DFT results

Compound, Space group, Functional, Remark, Result, measured
(11-23) Hg3BiSe4Br surface, "P63mc, no. 186", r2SCAN+rVV10, -, surface energy per unit area 0.42 J/m², -
TiSi2, "I4/mmm, no. 139", DFT (r2SCAN), -, net magnetization 0.00 μB per atom, -
Sr3LaScN4, P-1, DFT (r2SCAN), -, volume per atom 19.5 Å3/atom, -
K3MnGa2O6(OH)4, P1, DFT (r2SCAN), -, mass density 2.82 g/cm³; ΔE vs. competing phases 46 meV per atom; cohesive energy E_c 4.05 eV per atom, -
Pt2O2(SeO3), P21/m, r2SCAN+rVV10, -, mass density 8.87 g/cm³; ΔE vs. competing phases 74 meV per atom; cohesive energy E_c 4.26 eV per atom, -
(11-20) VInF6 surface, "R-3, no. 148", DFT (r2SCAN), -, surface energy per unit area 0.84 J/m², -
Ti2SrH6, "Cm, no. 8", DFT (r2SCAN), -, maximum magnetic moment on an individual atom 0.39 Bohr magnetons; magnetization 0.00 T; absolute DOS spin polarization at E_F 0.00 %; energy of the lowest non-ferromagnetic order relative to the ferromagnetic state -13 meV per magnetic atom, -
PbSr3Se4, "Cmcm, no. 63", r2SCAN+rVV10, -, formation enthalpy -1.93 eV per atom, -
HoOBr, Pmmn, hybrid DFT (HSE06), 4f levels left out, calculated smallest valence-to-conduction band separation at the same k-point 5.72 eV, -
SnZn2Sb2Te, "P3m1, no. 156", r2SCAN+rVV10, -, mass density 5.70 g/cm³; ΔE vs. competing phases 42 meV per atom; cohesive energy E_c 2.68 eV per atom; density of states at the Fermi level 0.05 per eV per atom, -
ScMnO3, "Cm, no. 8", DFT (r2SCAN), -, maximum magnetic moment on an individual atom 3.11 Bohr magnetons; magnetization 0.00 T; energy of the lowest non-ferromagnetic order relative to the ferromagnetic state -58.9 meV per magnetic atom, "ScMnO3 (hexagonal YMnO3 type, P63cm): ordered moment 4 μB (for Mn, approximate, neutron diffraction)"
V2NbO6, "P21212, no. 18", r2SCAN+U, -, net magnetization 0.33 μB per atom, -
AlB4O7(OH), Pmmn, hybrid DFT (HSE06), -, calculated smallest valence-to-conduction band separation at the same k-point 7.35 eV, -
(210) Ru2P surface, "Fm-3m, no. 225", DFT (r2SCAN), -, surface energy per unit area 1.89 J/m², -
GaOsTh2, "Fm-3m, no. 225", DFT (r2SCAN), -, net magnetization 0.00 μB per atom, -
CoB, "Cmcm, no. 63", DFT (r2SCAN), the magnetic order is undecided, maximum magnetic moment on an individual atom 0.24 Bohr magnetons; magnetization 0.00 T; absolute DOS spin polarization at E_F 0.00 %; energy of the lowest non-ferromagnetic order relative to the ferromagnetic state -0.3 meV per magnetic atom, -